Calculated properties

the zirconium tungsten titanium oxide ZrWTi2O8 in #47 was studied in GGA-PBEsol (remark: doubtful), where its electronic density of states near the Fermi level (within about 0.4 eV) equals 0.451 states/eV per atom.

Within GGA-PBEsol, Ta2Cr2TiC5 in I4/mmm is found to have a magnetic moment per atom of 0.34 μB per atom.

the Ca-Cd-In compound CaCdIn10 in #191 was studied in GGA-PBEsol, where its electronic density of states near the Fermi level (within about 0.4 eV) equals 0.509 states/eV per atom.

Within LDA, ordered Mg0.75Zn0.25O in #123 is found to have a ρ_calc of 4.607 g/cm3, a mean nearest-neighbour distance of 2.078 Å, a lattice constant a of 2.955 Å, a c-axis lattice parameter of 8.348 Å and a smallest separation between any zinc atom and another atom of 2.090 Å.

Within LAK, Ga3PAsSb in #156 is found to have a cell volume per atom of 25.1 Å3/atom.

Within PBE+U, the strontium copper manganese fluoride SrCuMnF7 in #5 is found to have a magnetic moment per atom of 0.30 μB per atom.

MgCrO4 in Cmcm (+2% uniaxial strain along [001], other dimensions held) was studied in PET-OMAD-S (machine-learned potential), where its strain energy equals 1.415 meV atom⁻¹ and its uniaxial stress (tension positive) equals 1.812 GPa.

Sn2Si2CGe3 in #160 was studied in GGA-PBEsol, where its E_f equals 0.27 eV/atom.

Within WC, ErS in Fm-3m (+1.2% uniaxial strain along [001]) (remark: not the ground state) is found to have an electronic density of states near the Fermi level (within about 0.2 eV) of 7.540 states/eV per atom, a ⟨vF⟩ of 0.307 10⁵ m/s, an electron spin polarization in an energy window around EF of -97.51 % and a largest atomic spin magnetic moment of 2.287 μ_B.

Ag2H2PCl in #6 (under biaxial strain of -1% in the (100) plane) was studied in PBE+D3, where its calculated min. direct gap equals 0.960 eV.

the Ti-Ni-Al compound Ti3Ni3Al2 in #6 (+2% [001] uniaxial strain) was studied in GGA-PBEsol, where its calculated energy gap equals 0.00 eV.

Within LDA, the gallium sulfide GaS in #166 is found to have a C33 of 41.91 GPa, a C44 of 12.78 GPa and an isotropic Poisson ratio (VRH) of 0.235.

Within GGA-PBE, the nickel indium antimonide Ni3In2Sb2 in #8 (+3% (010) biaxial strain, out-of-plane dimension fixed) is found to have a mean nearest-neighbour distance of 2.638 Å, a shortest Ni–neighbor distance in the first coordination shell of 2.561 Å and a longest Ni bond length in the first coordination shell of 3.125 Å.

Experiment gives SiC (P63mc) a band gap of 3.26 eV (4H, 300 K). Within GGA-PBE, 4H-SiC is found to have a calculated energy gap of 2.22 eV.

the ruthenium palladium iridium germanide RuPdIr2Ge4 in #6 was studied in GGA-PBEsol, where its cell volume per atom equals 15.2 Å3/atom.

PtSSe in #156 (ordered P3m1 structure with 40% unlike-atom pairs) was studied in PBE+D3(BJ), where its calculated energy gap equals 0.00 eV.

Within MACE-MPA-0 (machine-learned potential), BaCa2PbS in P4/mmm is found to have a minimum optical phonon frequency ω_min at the Γ point (imaginary modes negative) of -62.49 1/cm.

the hafnium zirconium carbide Hf2ZrC3 in #139 was studied in GGA-PBEsol, where its E_f equals -0.98 eV/atom.

In experiments on Ag2S (β), the electron mass is 0.23 m_e. Within LDA, the silver sulfide Ag2S in #224 is found to have a me* of 0.37 m_e.

Within GGA-PBE, Cd3STe2 in #119 (+2% (100) biaxial strain, out-of-plane dimension fixed) is found to have a calculated energy gap of 0.37 eV.

HfSi4C5 in #156 was studied in PET-OMat-S (machine-learned potential), where its C11 equals 388.3 GPa, its C12 equals 100.9 GPa, its C13 equals 61.45 GPa, its C33 equals 458.5 GPa and its C44 equals -29.34 GPa.

Within LDA, the cesium rubidium tin fluoride CsRbSnF6 in #156 (under biaxial strain of +2% in the (10-10) plane) is found to have a hole conductivity effective mass (directional harmonic mean) of 1.998 m_e, a strain energy of 2.489 meV atom⁻¹ and an average in-plane stress (tensile positive) of 1.195 GPa.

Within GGA-PBEsol, Na2PtO2 in Immm (-2.4% biaxial strain in the (001) plane) is found to have a me* of 0.82 m_e.

Ca4Fe6WO16 in Fmm2 was studied in PBE+U, where its magnetic moment per atom equals 0.00 μB per atom.